Simulation summary

r2SCAN meta-GGA gives LaRh₂O₆ (P3̄1m) a nearest-neighbour Rh–O distance of 1.96 Å and a nearest-neighbour La–O distance of 2.43 Å.
r2SCAN meta-GGA gives W₂Pd₉Cu (P4/mmm) a nearest-neighbour W–Pd distance of 2.64 Å, a nearest-neighbour spacing d(Pd–Pd) of 2.73 Å and a nearest-neighbour Pd–Cu distance of 2.75 Å.
r2SCAN meta-GGA predicts that SrYAgS3 (Cmcm) has a nearest-neighbour Ag–S distance of 2.49 Å, a nearest-neighbour Y–S distance of 2.79 Å and a nearest-neighbour Sr–S distance of 2.97 Å.
r2SCAN meta-GGA predicts that Ba₂Rh₃PtSn₄ (P4̄m2) has a nearest-neighbour Pt–Sn distance of 2.69 Å, a nearest-neighbour Rh–Sn distance of 2.69 Å and a nearest-neighbour Ba–Rh distance of 3.51 Å.
r2SCAN+rVV10 gives La₆Sb₂AsTe₃ (C2/m) a nearest-neighbour La–As distance of 3.05 Å, a nearest-neighbour La–Sb distance of 3.19 Å and a nearest-neighbour La–Te distance of 3.24 Å.
r2SCAN+U gives pyrochlore Hg₂Ni₂SF₆ a nearest-neighbour Ni–F distance of 2.04 Å and a nearest-neighbour Hg–S distance of 2.32 Å.
r2SCAN+rVV10 gives BaSr₂SbN (P4/mmm) a nearest-neighbour Sr–N distance of 2.61 Å, a nearest-neighbour Ba–N distance of 2.71 Å and a nearest-neighbour Ba–Sb distance of 3.68 Å.
r2SCAN+U predicts that Sr₄CuMn₂O₉ (P1) has a nearest-neighbour Mn–O distance of 1.80 Å, a nearest-neighbour Cu–O distance of 1.96 Å and a nearest-neighbour Sr–O distance of 2.40 Å.
r2SCAN meta-GGA predicts that AgAu₄Ga (Imma) has a nearest-neighbour Au–Ga distance of 2.64 Å and a nearest-neighbour Ag–Au distance of 2.83 Å.
r2SCAN meta-GGA gives La5In4Sn (P4/mmm) a nearest-neighbour La–Sn distance of 3.36 Å and a nearest-neighbour La–In distance of 3.42 Å.
r2SCAN meta-GGA gives CrNiRuGa (F-43m) a nearest-neighbour Cr–Ni distance of 2.54 Å, a nearest-neighbour Cr–Ru distance of 2.54 Å and a nearest-neighbour Ni–Ga distance of 2.54 Å.
r2SCAN+rVV10 predicts that mercury sulfide (Pm3̄n) has a nearest-neighbour Hg–S distance of 2.57 Å.
r2SCAN+rVV10 predicts that IrICl₂ (P1̄) has a nearest-neighbour Ir–Cl distance of 2.35 Å and a nearest-neighbour Ir–I distance of 2.62 Å.
r2SCAN meta-GGA predicts that La2NiN3 (Immm) has a nearest-neighbour Ni–N distance of 1.87 Å and a nearest-neighbour La–N distance of 2.45 Å.
r2SCAN meta-GGA gives Ba₃Al₂HfO₈ (P3̄m1) a nearest-neighbour Al–O distance of 1.70 Å, a nearest-neighbour Hf–O distance of 2.09 Å and a nearest-neighbour Ba–O distance of 2.41 Å.
r2SCAN+rVV10 gives C₁₈H₃₈N₄O₇ (C2) a nearest-neighbour H–O distance of 0.99 Å, a nearest-neighbour H–N distance of 1.02 Å, a nearest-neighbour C–H distance of 1.09 Å and a nearest-neighbour C–O distance of 1.23 Å.
r2SCAN meta-GGA predicts that Pd₂Ge (P4/nmm) has a nearest-neighbour Pd–Ge distance of 2.41 Å.
r2SCAN meta-GGA predicts that KTbMo₂O₈ (Pbcn) has a nearest-neighbour Mo–O distance of 1.72 Å, a nearest-neighbour Tb–O distance of 2.30 Å and a nearest-neighbour K–O distance of 2.71 Å.
r2SCAN meta-GGA gives samarium hydroxide sulfate (P2₁/c) a nearest-neighbour H–O distance of 0.97 Å, a nearest-neighbour S–O distance of 1.46 Å and a nearest-neighbour Sm–O distance of 2.35 Å.
r2SCAN meta-GGA predicts that Co₂₅Si₉ (P3̄) has a nearest-neighbour Co–Si distance of 2.24 Å and a nearest-neighbour spacing d(Co–Co) of 2.35 Å.
r2SCAN meta-GGA gives Eu₃VO₅(OH)₃ (P2₁/m) a nearest-neighbour O–H distance of 0.96 Å, a nearest-neighbour V–O distance of 1.68 Å and a nearest-neighbour Eu–O distance of 2.33 Å.
r2SCAN meta-GGA predicts that TaNi₂B₂ (Cmc2₁) has a nearest-neighbour spacing d(B–B) of 1.79 Å, a nearest-neighbour Ni–B distance of 2.02 Å and a nearest-neighbour Ta–B distance of 2.47 Å.
r2SCAN meta-GGA predicts that La₄Pd₂In₅ (P2/m) has a nearest-neighbour spacing d(Pd–Pd) of 2.90 Å, a nearest-neighbour La–Pd distance of 3.01 Å, a nearest-neighbour spacing d(In–In) of 3.02 Å and a nearest-neighbour Pd–In distance of 3.02 Å.
r2SCAN meta-GGA predicts that Cu₅Au₂Zn₄ (C2/m) has a nearest-neighbour Cu–Zn distance of 2.55 Å and a nearest-neighbour Cu–Au distance of 2.60 Å.
r2SCAN meta-GGA gives K₂BiPuO₆ (Fm3̄m) a nearest-neighbour Pu–O distance of 2.01 Å, a nearest-neighbour Bi–O distance of 2.29 Å and a nearest-neighbour K–O distance of 3.05 Å.
r2SCAN meta-GGA predicts that ScPdSn (P6̄2m) has a nearest-neighbour Pd–Sn distance of 2.73 Å and a nearest-neighbour Sc–Pd distance of 2.93 Å.
r2SCAN meta-GGA predicts that NbNiAl (Amm2) has a nearest-neighbour spacing d(Ni–Ni) of 2.38 Å, a nearest-neighbour Ni–Al distance of 2.40 Å and a nearest-neighbour Nb–Ni distance of 2.79 Å.
r2SCAN+U gives Sr₂MnNbO₆ (Pnma) a nearest-neighbour Mn–O distance of 1.91 Å, a nearest-neighbour Nb–O distance of 1.91 Å and a nearest-neighbour Sr–O distance of 2.68 Å.
r2SCAN+U gives MgNiCrO(PO₄)₂ (Pnma) a nearest-neighbour P–O distance of 1.51 Å, a nearest-neighbour Cr–O distance of 1.72 Å, a nearest-neighbour Ni–O distance of 1.98 Å and a nearest-neighbour Mg–O distance of 2.08 Å.
r2SCAN meta-GGA gives Y2Ni (C2/m) a nearest-neighbour spacing d(Ni–Ni) of 2.72 Å and a nearest-neighbour Y–Ni distance of 2.79 Å.
r2SCAN meta-GGA predicts that Lu₂GeO₅ (Pnma) has a nearest-neighbour Ge–O distance of 1.74 Å and a nearest-neighbour Lu–O distance of 2.24 Å.
r2SCAN meta-GGA predicts that YNp₂O₆ (P3̄m1) has a nearest-neighbour Np–O distance of 2.13 Å and a nearest-neighbour Y–O distance of 2.37 Å.